{"formula": "LuSbO4", "sg": "#141", "xc": "DD-PBE0", "calculated VBM–CBM gap [eV]": 4.79}
{"formula": "Ga4Se3S", "sg": "P63mc", "case": "at 1.5 GPa", "xc": "r2SCAN+D3(BJ)", "directional harmonic mean hole mass ⟨1/m_h*⟩⁻¹ [m_e]": 0.311}